[r2SCAN] Sc5Ru4Al [P4/mmm], 99Ru Mössbauer effect: average isomer shift relative to Ru metal = -0.11 mm/s
[r2SCAN] ScHf2Ru3 [P4/mmm], 99Ru Mössbauer effect: average isomer shift relative to Ru metal = -0.10 mm/s
[r2SCAN] MoRu3 [Pmmn], 99Ru Mössbauer effect: average isomer shift relative to Ru metal = 0.05 mm/s
[r2SCAN] V4FeRu5 [P4/mmm], 99Ru Mössbauer effect: average isomer shift relative to Ru metal = 0.03 mm/s